compound; system; method; remark; result
monolayer GeTe in the SnS structure; optimized from a polar starting geometry; DFT-r2SCAN; "not checked against measurements; another form is lower than the polar one"; "lattice constant along the armchair axis 4.517 Å; lattice constant along the zigzag axis 4.179 Å; thickness between its outer atomic planes 2.91 Å; polar displacement of the metals along the armchair axis 0.393 Å; in-plane 2D polarization 407 pC/m; effective charge of a metal atom over its polar displacement 6.1 e"
2D Sn2SSe (SnS prototype), top Sn+S, bottom Sn+Se; optimized from a polar starting geometry; DFT-PBEsol; not checked against measurements; "lattice constant along the armchair axis 4.225 Å; lattice constant along the zigzag axis 4.135 Å; thickness between its outer atomic planes 2.76 Å; polar displacement of the metals along the armchair axis 0.195 Å; in-plane 2D polarization 177 pC/m; electrostatic potential step (vacuum above minus below) 0.037 V"